When a single Cu adatom on Cu(111) under 3% biaxial compressive strain is calculated with RPBE (remark: the same calculation in r2SCAN+rVV10 missed its lab check on metal adatoms), the ΔE_ads from the free atom (negative = exothermic) is -2.261 eV.
When a single Ru adatom on Ru(0001) with Ir in a quarter of its top layer is calculated with RPBE (remark: the same calculation in r2SCAN+rVV10 missed its lab check on metal adatoms; functionals disagree on its spin; the added element's arrangement is assumed), the ΔE_ads from the free atom (negative = exothermic) is -4.644 eV.
We ran PBEsol on a single Cu adatom on Mo(110) with Ag in a quarter of its top layer (remark: the same calculation in r2SCAN+rVV10 missed its lab check on metal adatoms; the added element's arrangement is assumed) and found that its ΔE_ads from the free atom (negative = exothermic) is -3.784 eV.